Computed values

| Compound | Symmetry | Case | Method | Remark | Result | expt. |
|---|---|---|---|---|---|---|
| GaRh₇ | Fm-3m, cubic | substitutional Si impurity at the Ga site (Si_Ga), 1/4 substitution | rev-vdW-DF2 | - | density of states N(E) averaged over approximately E_F ± 0.4 eV 1.052 states/eV per atom | - |
| PtBa₃O₄ | I4/mmm, tetragonal | neutral Ba vacancy defect (Vac_Ba) (4-fold site), supercell of 32 atoms | HSEsol | - | theoretical largest energy gap near the Fermi level 2.148 eV; theoretical occupied-unoccupied gap 0.314 eV; M_tot per cell 2 Bohr magnetons; largest atomic spin magnetic moment 0.532 Bohr magnetons | - |
| AlNaP₂Se₆ | - | neutral Na vacancy defect (Vac_Na) in a sheet, supercell of 40 atoms | r2SCAN meta-GGA | - | theoretical largest energy gap near the Fermi level 2.542 eV; theoretical occupied-unoccupied gap 0.000 eV | - |
| AgCuIn4 | Fmmm | Li substituting for Cu, 1 in 4 | HSE06 hybrid DFT | - | density of states N(E) averaged over approximately E_F ± 0.4 eV 0.315 states/eV per atom | - |
| LiK₂BO₃ | P1, triclinic | substitutional P impurity at the O site (P_O) (site 3 of 3), 1/18 substitution | GGA-PBEsol | - | theoretical largest energy gap near the Fermi level 2.232 eV; theoretical occupied-unoccupied gap 0.908 eV | - |
| GaFeMnMo | F-43m, cubic | substitutional Sn impurity at the Ga site (Sn_Ga), 1/8 substitution | r2SCAN meta-GGA | - | density of states N(E) averaged over approximately E_F ± 0.4 eV 0.361 states/eV per atom | - |
| Rh5Ni | P4/mmm | (110) surface, 5.7 Å film | r2SCAN meta-GGA | - | mean nearest-neighbor separation 2.555 Å; film thickness t from the outermost nuclear positions 3.660 Å; min. internuclear distance 2.462 Å | - |
| AlAu₂Ca₂ | C2/c, monoclinic | (100) slab, d_slab = 19.7 Å | GGA-PBEsol | - | E_surf 0.7 J/m² | - |
| Al₆Ir₅ | C2/m, monoclinic | substitutional Sn impurity at the Al site (Sn_Al) (12-fold site), 1/18 substitution | r2SCAN meta-GGA | - | density of states N(E) averaged over approximately E_F ± 0.4 eV 0.242 states/eV per atom | - |
| TiCrCN | P4mm, tetragonal | (110) slab, d_slab = 10.4 Å | r2SCAN meta-GGA | - | total magnetic moment per atom 0.6 μB per atom | - |
| TiNb₂Ba₃O₉ | P-3m1, trigonal | - | GGA-PBEsol | - | E_f -3.1 eV per atom | - |
| CdK₂SiTe₄ | I-42m, tetragonal | - | GGA-PBEsol | - | cell volume per atom 32 Å^3/atom | - |
| Ag₂La₅Sb | I4/mcm, tetragonal | substitutional Cu impurity at the Ag site (Cu_Ag), 1/8 substitution | r²SCAN+D3(BJ)+SOC | doubtful: it includes the strain energy of another functional's geometry | substitutional energy 0.2 eV | - |
| VKCl₆ | F-43m, cubic | - | PET-OMat-S (machine-learned potential) | without LO-TO splitting | highest optical phonon frequency at Γ 335 cm^-1 | - |
| B-ditantalum pentoxide | C2/c, monoclinic | (001) slab, d_slab = 5.4 Å | r2SCAN meta-GGA | - | E_surf 1.7 J/m² | - |
| AlTi₂HfN | Cmcm, orthorhombic | neutral Hf vacancy defect (Vac_Hf), supercell size: 30 atoms, reference: pure elements | GGA-PBEsol | - | defect formation energy 4.0 eV | - |
| CsOsF6 | R-3m | - | DFT-LDA | - | total magnetic moment per atom 0.4 μB per atom | - |
| Cu₆Ba₂P₃ | P-62m, hexagonal | (10-10) slab, d_slab = 13.3 Å | GGA-PBEsol | - | density of states N(E) averaged over approximately E_F ± 0.2 eV 0.262 states/eV per atom | - |
| NiFe₂Mn | P-6m2, hexagonal | (11-20) slab, d_slab = 3.7 Å | PBEsol+DMFT | doubtful: the cells may differ in a second way, such as a distortion that only some of them made, so their differences needn't come from the stated change | maximum dynamically screened moment of a d shell in the paramagnetic state 3.759 Bohr magnetons; largest equal-time local magnetic moment of any d shell 3.875 Bohr magnetons | - |
| strontium metatantalate (SrTa₂O₆) | C2/m, monoclinic | (010) slab, d_slab = 7.7 Å | GGA-PBEsol | - | CBM depth below vacuum 2.7 eV | - |
| Sc₈As₃Te₄S | R-3m, rhombohedral | - | DFT-LDA | - | density of states N(E) averaged over approximately E_F ± 0.4 eV 0.495 states/eV per atom | - |
| AuAg₃Y₂Mg₂ | I4mm, tetragonal | - | MACE-MPA-0 (machine-learned potential) | - | B_0 56 GPa | - |
| Al₈Cu₃Ru | Pm-3m, cubic | substitutional Pd impurity at the Cu site (Pd_Cu), 1/6 substitution | HSE06 hybrid DFT | - | substitutional energy -1.6 eV | - |
| β-bismuth(III) fluoride | - | (100) slab, d_slab = 9.8 Å | vdW-DF3-opt1 | doubtful: it includes the strain energy of another functional's geometry | E_surf 0.7 J/m² | - |
| HfZnN₂ | P3m1, trigonal | - | GGA-PBEsol | - | cell volume per atom 12 Å^3/atom | - |
| CoCu₂Br₄ | I-42m, tetragonal | (101) slab, d_slab = 9.9 Å | HSE06 hybrid DFT | - | E_surf 0.1 J/m² | - |
| Ti₂Si₃Nb₂C₇ | Cm, monoclinic | substitutional Mo impurity at the Nb site (Mo_Nb) (site 2 of 2), 1/6 substitution | GGA-PBEsol | - | density of states N(E) averaged over approximately E_F ± 0.4 eV 0.320 states/eV per atom | - |
| YMg₂Sr | P4/mmm, tetragonal | - | optB88-vdW | doubtful: it includes the strain energy of another functional's geometry | E_f -0.1 eV per atom | - |
| ordered Ba₀.₅Sr₀.₅LaCuS₃ | Amm2, orthorhombic | - | DFT-LDA | doubtful: it includes the strain energy of another functional's geometry | E_f -1.8 eV per atom | - |
| GaLiSSe | Cc, monoclinic | - | r2SCAN meta-GGA | - | cell volume per atom 22 Å^3/atom | - |
| t-hafnium(IV) oxide | - | (101) slab, d_slab = 11.7 Å | r2SCAN meta-GGA | - | theoretical band gap 4.8 eV | bulk HfO2 (amorphous): band gap = 5.7 eV (electron energy loss spectroscopy) |
| Bi₂TmO₄Cl | P4/mmm, tetragonal | neutral Bi vacancy defect (Vac_Bi), supercell size: 32 atoms, reference: pure elements | r2SCAN meta-GGA | - | defect formation energy 6.0 eV | - |